## perovskite PrVO3
r2SCAN+U results
remark: 4f moments left out
maximum on-site magnetic moment: 1.48 Bohr magnetons
net magnetization: 0.00 T
E(lowest non-FM order) − E(FM): -19 meV per magnetic atom

## NaSc6RuI12 (space group R-3, rhombohedral)
r2SCAN+rVV10 results
maximum on-site magnetic moment: 0.25 Bohr magnetons
net magnetization: 0.00 T

## In2V2O7 (space group Fd-3m, cubic)
r2SCAN+U results
maximum on-site magnetic moment: 0.82 Bohr magnetons
net magnetization: 0.20 T
E(lowest non-FM order) − E(FM): 2.9 meV per magnetic atom

## RhTi23O48 (space group Cm, monoclinic)
r2SCAN+U results
remark: the magnetic order is undecided
maximum on-site magnetic moment: 0.45 Bohr magnetons

## MgNi (space group Fd-3m, cubic)
r2SCAN results
remark: the magnetic order is undecided
maximum on-site magnetic moment: 0.23 Bohr magnetons
net magnetization: 0.00 T
magnitude of the spin polarization at the Fermi level: 0.00 %
E(lowest non-FM order) − E(FM): 0.0 meV per magnetic atom

## Gd2YMg2Si3O11N (space group I-4, tetragonal)
r2SCAN results
remark: the magnetic order is undecided
maximum on-site magnetic moment: 6.86 Bohr magnetons
net magnetization: 0.00 T
E(lowest non-FM order) − E(FM): 0.0 meV per magnetic atom

## CuMg4O5 (space group Pnnm, orthorhombic)
r2SCAN+U results
maximum on-site magnetic moment: 0.66 Bohr magnetons
net magnetization: 0.00 T
E(lowest non-FM order) − E(FM): -51 meV per magnetic atom

## Ni2Pd4Cu3In3 (space group P4/mmm)
r2SCAN results
remark: the magnetic order is undecided
maximum on-site magnetic moment: 0.51 Bohr magnetons
net magnetization: 0.00 T
magnitude of the spin polarization at the Fermi level: 0.00 %
E(lowest non-FM order) − E(FM): -1 meV per magnetic atom

## CoV3O9 (space group C2/c, monoclinic)
r2SCAN+U results
maximum on-site magnetic moment: 3.01 Bohr magnetons
net magnetization: 0.00 T
E(lowest non-FM order) − E(FM): -13 meV per magnetic atom

## layered perovskite Sr2MoO4 (space group I4/mmm)
r2SCAN results
maximum on-site magnetic moment: 0.85 Bohr magnetons
net magnetization: 0.00 T
magnitude of the spin polarization at the Fermi level: 0.00 %
E(lowest non-FM order) − E(FM): -72 meV per magnetic atom

## Ti7TcO16 (space group P2_1/m, monoclinic)
r2SCAN results
maximum on-site magnetic moment: 1.61 Bohr magnetons
net magnetization: 0.00 T
E(lowest non-FM order) − E(FM): -13 meV per magnetic atom

## Ba2Ir9Al9 (space group P4/nmm)
r2SCAN+rVV10 results
remark: the magnetic order is undecided
maximum on-site magnetic moment: 0.12 Bohr magnetons
net magnetization: 0.00 T
magnitude of the spin polarization at the Fermi level: 16 %

## Co2Ni2Pt5 (space group C2/m, monoclinic)
r2SCAN results
remark: the magnetic order is undecided
maximum on-site magnetic moment: 2.22 Bohr magnetons
net magnetization: 0.00 T
magnitude of the spin polarization at the Fermi level: 0.00 %
E(lowest non-FM order) − E(FM): -1 meV per magnetic atom

## La2NiRuGe2 (space group P-4m2, tetragonal)
r2SCAN results
remark: the magnetic order is undecided
maximum on-site magnetic moment: 0.37 Bohr magnetons
net magnetization: 0.05 T
magnitude of the spin polarization at the Fermi level: 37 %
E(lowest non-FM order) − E(FM): 2 meV per magnetic atom

## SrAg24Ni7F48 (space group P-1, triclinic)
r2SCAN+U results
maximum on-site magnetic moment: 1.69 Bohr magnetons
net magnetization: 0.06 T
E(lowest non-FM order) − E(FM): -50 meV per magnetic atom

## BaSr2Fe2O6 (space group I4/mmm, tetragonal)
r2SCAN+U results
maximum on-site magnetic moment: 3.70 Bohr magnetons
net magnetization: 0.00 T
E(lowest non-FM order) − E(FM): -190 meV per magnetic atom